First-principles data

We ran r2SCAN-L on a neutral niobium-site vacancy (V_Nb) in ZrNbAl4 (F-43m, #216) (24-atom cell, μi = μi(pure element)) and found that its E_form is 2.7 eV.
When a neutral bismuth-on-lanthanum antisite (Bi_La) (next to 2 Bi, 8 La and 2 Sn) in La6SnBi (P4/mmm, #123) (32-atom cell, μi = μi(pure element)) is calculated with r²SCAN, the E_form is -1.1 eV.
We ran GGA-PBEsol on a neutral zinc-on-gallium antisite (Zn_Ga) (site 3 of 3) in Ba2ZnGa4Ge3 (P-4m2, #115) (30-atom cell, μi = μi(pure element)) and found that its E_form is 0.2 eV.
When a neutral iridium-site vacancy (V_Ir) in IrGaO4 (I41md, #109) (24-atom cell, μi = μi(pure element)) is calculated with MACE-MPA-0 (machine-learned potential), the E_form is 6.3 eV.
When a neutral arsenic-site vacancy (V_As) (site 6 of 7) in InGa6As7 (R3m, #160) (42-atom cell, μi = μi(pure element)) is calculated with r2SCAN+D3(BJ) (remark: doubtful), the E_form is 3.6 eV.
When a neutral interstitial carbon atom (C_i) in CaAu2Zn5 (Immm, #71) (24-atom cell, μi = μi(pure element)) is calculated with PET-OMat-S (machine-learned potential), the E_form is 2.7 eV.
When a neutral indium-site vacancy (V_In) in Sr2In (I4/mmm, #139) (27-atom supercell, In-rich conditions) is calculated with r²SCAN, the E_form is 1.5 eV.
We ran AM05 on a neutral iron-on-platinum antisite (Fe_Pt) (next to 2 Fe and 10 Ni) in FePt3Ni8 (P2/m, #10) (24-atom cell, μi = μi(pure element)) (remark: doubtful: it includes the strain energy of another functional's geometry) and found that its E_form is 0.5 eV.
We ran MACE-MPA-0 (machine-learned potential) on a neutral Ag vacancy (next to 10 Ag and 2 Se) in Ag5Se (P-62m) (36-atom cell, Ag-rich) and found that its E_form is 0.4 eV.
When a neutral tellurium-site vacancy (V_Te) (site 1 of 3) in Sb2SeTe2 (P-1, #2) (30-atom cell, μi = μi(pure element)) is calculated with r2SCAN+D3(BJ) (remark: doubtful: it includes the strain energy of another functional's geometry), the E_form is 1.4 eV.
We ran BEEF-vdW on a neutral Pb vacancy (next to 3 Se and 3 Te) in Pb8SSe3Te4 (R-3m) (32-atom cell, from the pure elements) (remark: doubtful: it includes the strain energy of another functional's geometry) and found that its E_form is 2.0 eV.
We ran GGA-PBEsol on neutral interstitial ruthenium (Ru_i) in Ru3Pd2Ni3Ge8 (Pm, #6) (32-atom cell, μi = μi(pure element)) and found that its E_form is 2.8 eV.
When a neutral Ga vacancy in Sc4Rh2PtGa (R-3m) (32-atom cell, from the pure elements) is calculated with PET-OMat-S (machine-learned potential), the E_form is 1.3 eV.
We ran GGA-PBEsol on a neutral As-on-P antisite in Ga4P2AsSb (P-4m2) (32-atom cell, from the pure elements) and found that its E_form is 0.1 eV.
We ran SevenNet-0 (machine-learned potential) on a neutral N vacancy (next to 1 Ta and 5 Zr) in Zr3TaN2 (Cmcm) (24-atom cell, from the pure elements) and found that its E_form is 3.3 eV.
When a neutral iron-site vacancy (V_Fe) in Fe2Co5Si (Pbam, #55) (32-atom cell, μi = μi(pure element)) is calculated with GGA-PBEsol, the E_form is 2.1 eV.
When a neutral arsenic-on-indium antisite (As_In) (next to 2 As and 2 P) in InAlPAs (Pmm2, #25) (32-atom cell, μi = μi(pure element)) is calculated with GGA-PBEsol, the E_form is 1.7 eV.
When a neutral interstitial oxygen atom (O_i) in Mg2BrI3 (Pm, #6) (24-atom cell, μi = μi(pure element)) is calculated with r2SCAN+D4 (remark: doubtful: it includes the strain energy of another functional's geometry), the E_form is -0.7 eV.
We ran r²SCAN on a neutral phosphorus-on-aluminum antisite (P_Al) (site 2 of 2) in Ga3Al4P7 (R3, #146) (28-atom cell, μi = μi(pure element)) and found that its E_form is 3.6 eV.
When a neutral molybdenum-on-sulfur antisite (Mo_S) (next to 1 Re and 2 Ta) in a sheet of TaMoReS6 (27-atom cell, μi = μi(pure element)) is calculated with r2SCAN+rVV10 (remark: doubtful: it includes the strain energy of another functional's geometry), the E_form is 5.7 eV.
When a neutral calcium-site vacancy (V_Ca) in Ca2Ag3AlSn4 (P-4m2, #115) (30-atom cell, μi = μi(pure element)) is calculated with r2SCAN+rVV10, the E_form is 2.9 eV.
When a neutral lead-site vacancy (V_Pb) (site 2 of 3) in Pb5SnTe6 (P2/m, #10) (24-atom cell, μi = μi(pure element)) is calculated with vdW-DF-C09 (remark: doubtful: it includes the strain energy of another functional's geometry), the E_form is 2.2 eV.
We ran HSE06+D3(BJ) on a neutral Se-on-Br antisite in AuSe6Br2 (P-1) (27-atom cell, from the pure elements) (remark: doubtful: it includes the strain energy of another functional's geometry) and found that its E_form is 0.8 eV.
We ran r²SCAN on a neutral indium-site vacancy (V_In) in Ca4InSb (P4/mmm, #123) (24-atom cell, μi = μi(pure element)) and found that its E_form is 3.0 eV.